| compound | space group | method | modulus of elasticity in shear [GPa] | E [GPa] |
|---|---|---|---|---|
| KNbO2 | P63/mmc | DFT (r2SCAN) | 97 | 241 |
| RbBa3O2 | Cmcm | DFT (r2SCAN) | 3 | 7 |
| Cs2Si2Te2S3 | P213 | r²SCAN+rVV10 | 4 | 10 |
| Ag6O8(SO4) | F-43m | DFT (r2SCAN) | 46 | 123 |
| CaCdS2 | R-3m | r²SCAN+rVV10 | 35 | 91 |
| B2 TiRu | - | DFT (r2SCAN) | 118 | 303 |
| Ca2CuOsO6 | P-1 | r²SCAN+U | 47.9 | 128 |
| Si2B3O6N | R32 | DFT (r2SCAN) | 27 | 64 |